When AcZn2PAsN3 (Cm) is calculated with PBEsol, the electron effective mass is 0.24 m_0.

When Cu3ZnAl2 (P4/mmm) is calculated with HSE06, the bulk modulus is 117 GPa.

We ran HSE06 on InAl4N2Sb3 (R3m) and found that its formation enthalpy is -0.02 eV atom⁻¹.

When Ti4STe7 (P3m1) is calculated with r²SCAN+rVV10, the computed E_gap is 0.00 eV.

When Ag2CuMg (Pmm2) is calculated with HSE06, the formation enthalpy is -0.06 eV atom⁻¹.

We ran TM on Ca3GaO (Pm-3m) (ε_biax = -1.6% in the (001) plane) and found that its mean density of states in a window of roughly ±0.2 eV centred on EF is 0.660 states/eV per atom.

When Na2ZnGeTe4 (I-4) is calculated with HISS+SOC, the electron effective mass is 0.97 m_0.

We ran r²SCAN+D3(BJ)+SOC on 1T-VTe2 (P-3m1) (ε_biax = -4.5% in the (0001) plane) and found that its net spin moment is 0.47 μ_B/atom.

When Ag2FeSnS4 (Fmm2) is calculated with HSE06, the largest on-site spin moment is 3.554 μB.

We ran PBEsol on BaAu2O4 (I4_1/a) (-1.2% [001] uniaxial strain) (remark: without LO-TO splitting) and found that its highest Γ-point phonon frequency is 627 cm^-1.

We ran LDA on Pb2BiNbO6 (C2/m) and found that its V/N is 14.7 A^3/atom.

When CoRh3O8 (R-3m) is calculated with v2-sregTM, the net spin moment is 0.14 μ_B/atom.